First-principles data

Compound & Symmetry & Theory & Remark & Mixing energy relative to AgHg2InSe4 and AgHg2GaSe4 in the Ama2 structure [meV per atom] \\
\hline
Ag2Hg4InGaSe8 & Pm & MS0 & doubtful: it includes the strain energy of another functional's geometry & 2.461 \\